As₃Fe₂Ti₂Zr₂ (space group P1) by PBEsol → mean density of states in a window of roughly ±0.4 eV centred on EF 0.668 states/eV per atom, relative energy E_rel (reference: Amm2 ordering) 25.96 meV/atom
Al₃Cu₂HfNiSc₂ (space group Imm2) by r2SCAN → mean density of states in a window of roughly ±0.4 eV centred on EF 0.470 states/eV per atom, relative energy E_rel (reference: Amm2 ordering) -1.735 meV/atom
Ag₂CoCu₆Ni₆ (space group Fmm2), under 2 GPa pressure by PBEsol → mean density of states in a window of roughly ±0.4 eV centred on EF 0.988 states/eV per atom, spin polarisation near the Fermi level -51.34 %, largest on-site spin moment 1.658 μB
AuCu₂GeTe₄ (space group P1) by PBEsol → mean density of states in a window of roughly ±0.4 eV centred on EF 0.410 states/eV per atom, relative energy E_rel (reference: I-42m ordering) 3.390 meV/atom
Ba₂MnNbO₆ (space group Fm-3m), (111)-layered antiferromagnetic order by r²SCAN+rVV10 → mean density of states in a window of roughly ±0.4 eV centred on EF 0.270 states/eV per atom, largest on-site spin moment 3.714 μB
FeHf₄Zn₃ (space group P4/mmm), moments aligned ferromagnetically by HSE06 → mean density of states in a window of roughly ±0.4 eV centred on EF 0.339 states/eV per atom, spin polarisation near the Fermi level 13.50 %, largest on-site spin moment 1.872 μB
MoNi9Bi2 (space group P4/mmm) by r2SCAN → mean density of states in a window of roughly ±0.4 eV centred on EF 0.862 states/eV per atom
Cr₃NNi (space group P-4m2) by PBEsol → mean density of states in a window of roughly ±0.4 eV centred on EF 1.238 states/eV per atom, arithmetic mean of the Voigt and Reuss shear moduli 110.9 GPa, aggregate Young's modulus Y (VRH) 294.5 GPa, second-order elastic constant C11 551.2 GPa, second-order elastic constant C12 149.9 GPa, second-order elastic constant C13 164.2 GPa
Ir2Ga5 (space group C2/c), -3% uniaxial strain along [010], other dimensions held by r²SCAN+SOC → mean density of states in a window of roughly ±0.4 eV centred on EF 0.174 states/eV per atom
PdSiTe (space group Pca2₁) by HSE06 (remark: doubtful: the average over energy may be far from the value at the Fermi level itself, and can even change the other way) → mean density of states in a window of roughly ±0.4 eV centred on EF 0.127 states/eV per atom
Ag4SiCO6 (space group Pm) by PBEsol → mean density of states in a window of roughly ±0.4 eV centred on EF 0.119 states/eV per atom
Co₂PdPt (space group P4/mmm), moments aligned ferromagnetically by HSE06 → mean density of states in a window of roughly ±0.4 eV centred on EF 0.432 states/eV per atom, spin polarisation near the Fermi level -50.75 %, largest on-site spin moment 2.384 μB
FeMoSe₄ (space group P2/c) by PBEsol → mean density of states in a window of roughly ±0.4 eV centred on EF 0.560 states/eV per atom, arithmetic mean of the Voigt and Reuss shear moduli 77.12 GPa, aggregate Young's modulus Y (VRH) 189.8 GPa, VRH Poisson's ratio 0.230, speed of sound (longitudinal, polycrystalline) 5.495 km/s, transverse acoustic velocity vT in polycrystalline form 3.253 km/s
MoWCr10 (space group P-1) by PBEsol → mean density of states in a window of roughly ±0.4 eV centred on EF 0.779 states/eV per atom, arithmetic mean of the Voigt and Reuss shear moduli 122.9 GPa, aggregate Young's modulus Y (VRH) 321.7 GPa, VRH Poisson's ratio 0.309, speed of sound (longitudinal, polycrystalline) 6.928 km/s, transverse acoustic velocity vT in polycrystalline form 3.642 km/s
Co2PtSiGe (space group Amm2), at 6 GPa by LDA → mean density of states in a window of roughly ±0.4 eV centred on EF 0.949 states/eV per atom, largest on-site spin moment 0.004 μB
Ni4Cu5Sn3 (space group P3m1), +1% biaxial strain in the (11-20) plane by r²SCAN+rVV10 → mean density of states in a window of roughly ±0.4 eV centred on EF 0.450 states/eV per atom, E_strained − E_unstrained 1.916 meV/atom, mean in-plane stress (negative in compression) 2.358 GPa
Zr3IrCoNiAl3 (space group P-62c) by vdW-DF-C09 → mean density of states in a window of roughly ±0.4 eV centred on EF 0.545 states/eV per atom
CoCuO₄ (space group I4₁md) by rev-vdW-DF2 → mean density of states in a window of roughly ±0.4 eV centred on EF 0.708 states/eV per atom, spin polarisation near the Fermi level -22.90 %, largest on-site spin moment 0.852 μB
ordered Sc₄CNSe₁.₅S₀.₅ (space group C2/m), biaxially strained by -4.5% in the (001) plane, cell otherwise fixed by WC → mean density of states in a window of roughly ±0.4 eV centred on EF 0.251 states/eV per atom
CsCl-type CoSi (space group Pm-3m), (110)-layered antiferromagnetic order by HSE06 → mean density of states in a window of roughly ±0.4 eV centred on EF 0.254 states/eV per atom, largest on-site spin moment 0.322 μB
Ag₃Au₈ (space group C2/m), (001) plane strained biaxially by -3% by PBEsol → mean density of states in a window of roughly ±0.4 eV centred on EF 0.266 states/eV per atom, E_strained − E_unstrained 13.18 meV/atom, mean in-plane stress (negative in compression) -4.018 GPa
C₃Pb₅Si₄ (space group Pm) by LAK → mean density of states in a window of roughly ±0.4 eV centred on EF 0.239 states/eV per atom
Au₉NiTa₂ (space group P4/mmm) by LDA → mean density of states in a window of roughly ±0.4 eV centred on EF 1.118 states/eV per atom
Al₂Mn₇O₆ (space group C2/m) by HSE06 → mean density of states in a window of roughly ±0.4 eV centred on EF 0.155 states/eV per atom, spin polarisation near the Fermi level 47.69 %, largest on-site spin moment 4.266 μB
Hf₂MnPt₉ (space group P4/mmm), without spin polarization by HSE06 → mean density of states in a window of roughly ±0.4 eV centred on EF 0.291 states/eV per atom
Fe2As2O7 (space group P21/c), on the lattice of Fe2P2O7 by TASK → mean density of states in a window of roughly ±0.4 eV centred on EF 0.226 states/eV per atom, spin polarisation near the Fermi level -92.55 %, largest on-site spin moment 3.723 μB
S₂Se₂TaW (space group P-3m1) by rVV10 → mean density of states in a window of roughly ±0.4 eV centred on EF 0.357 states/eV per atom, arithmetic mean of the Voigt and Reuss shear moduli 30.08 GPa, aggregate Young's modulus Y (VRH) 76.20 GPa, second-order elastic constant C11 180.5 GPa, second-order elastic constant C12 52.64 GPa, second-order elastic constant C13 10.63 GPa
Ag2GeS3 (space group P1) by r2SCAN → mean density of states in a window of roughly ±0.4 eV centred on EF 0.365 states/eV per atom
Cd₄S₇Sn₃ (space group Imm2) by PBEsol → mean density of states in a window of roughly ±0.4 eV centred on EF 0.125 states/eV per atom
InSb₄Se₇ (space group P-3m1), constrained to the InSb₄Te₇ lattice by HSE06 → mean density of states in a window of roughly ±0.4 eV centred on EF 0.220 states/eV per atom
Ag₂AuBa₃Mg₆Pt₃ (space group Fmm2), biaxially strained by +3% in the (010) plane, cell otherwise fixed by HSE12s (remark: doubtful: the average over energy may be far from the value at the Fermi level itself, and can even change the other way) → mean density of states in a window of roughly ±0.4 eV centred on EF 0.392 states/eV per atom
Al₇Cu₄Rh (space group Cmm2), under 16 GPa pressure by PBEsol → mean density of states in a window of roughly ±0.4 eV centred on EF 0.308 states/eV per atom